Computed values

With PBE0, we obtain for antifluorite Na₂O a calculated energy band gap of 4.21 eV.

With DFT (r2SCAN), we obtain for Ga₃ZnTa₂ in R3̄m, rhombohedral a calculated energy band gap of 0.00 eV.

With hybrid DFT (HSE06), we obtain for GeGa₂O₄ in Ama2, orthorhombic a calculated energy band gap of 4.65 eV.

Calculations on IrSbTe in P2₁3, cubic with GW (G0W0@r²SCAN) yield a calculated energy band gap of 0.94 eV.

Calculations on Ga₂ZnMgSr in I4̄m2, tetragonal (at 4 GPa) with optB88-vdW yield a calculated energy band gap of 0.00 eV.

With MS2, we obtain for costibite CoSbS in Pmn2₁, orthorhombic a calculated energy band gap of 0.15 eV. In the lab, CoSbS (pararammelsbergite type, Pbca) shows a band gap of 0.5 eV (thermal gap, from data above 600 K, resistivity vs temperature).

Calculations on SnKH in P2₁/m, monoclinic with vdW-DF-C09 yield a calculated energy band gap of 0.46 eV.

Calculations on SnPbTeSe in P2₁/m, monoclinic (+2.4% shear strain between [100] and [010]) with HISS+SOC (remark: doubtful: the cell may not be fully relaxed) yield a calculated energy band gap of 0.67 eV.

With hybrid DFT (HSE06), we obtain for RbLi₂PS₄ in I4̄2m, tetragonal a calculated energy band gap of 3.61 eV.

With DFT (r2SCAN), we obtain for Cd5Hg3S8 in P3m1 (-3% biaxial strain in the (0001) plane) a calculated energy band gap of 0.60 eV.

Calculations on Li₇O₂Cl₃ in I4/mmm, tetragonal (at 3 GPa) with DD-RSH-CAM yield a calculated energy band gap of 8.98 eV.

Calculations on Cs2Ca2SbAs in P4mm with DFT (PBEsol) yield a calculated energy band gap of 1.64 eV.

With hybrid DFT (HSE06), we obtain for AlNbO4 in P21/c a calculated energy band gap of 3.24 eV.

Calculations on CsKNa2Se2 in P4mm (on the lattice of CsKNa2S2) with r²SCAN0 yield a calculated energy band gap of 4.23 eV.

Calculations on ZnAu₂AlBa in I4̄m2, tetragonal (on the lattice of BaMgAu2Zn) with DFT (PBEsol) yield a calculated energy band gap of 0.00 eV.

With BEEF-vdW, we obtain for VSe2 in P63/mmc (on the lattice of VS2) a calculated energy band gap of 0.00 eV.

With hybrid DFT (HSE06), we obtain for Ir₂HfSc in C2/m, monoclinic a calculated energy band gap of 0.00 eV.

Calculations on NiPtSe₄ in C2/m, monoclinic (on the lattice of PtNiS4) with HISS+SOC yield a calculated energy band gap of 0.00 eV.

Calculations on In₃NAs₂ in P3m1, trigonal (+1.5% uniaxial strain along [0001]) with DFT (PBEsol) yield a calculated energy band gap of 0.00 eV.

With r²SCAN0, we obtain for Zn₃BeSTe₃ in R3m, rhombohedral a calculated energy band gap of 3.06 eV.

With WC, we obtain for InBN2 in P-4m2 (+3% uniaxial strain along [001]) a calculated energy band gap of 0.54 eV.

Calculations on Na2SrPbI6 in R3 with hybrid DFT (HSE06) yield a calculated energy band gap of 4.18 eV.

With BEEF-vdW, we obtain for Zn₃PdRh₂ in P4/mmm, tetragonal (at 12 GPa) a calculated energy band gap of 0.00 eV.

Calculations on Cu₃Mg₂S₄Te in R3m, rhombohedral (+1.5% uniaxial strain along [0001]) with DFT (LDA) yield a calculated energy band gap of 0.00 eV.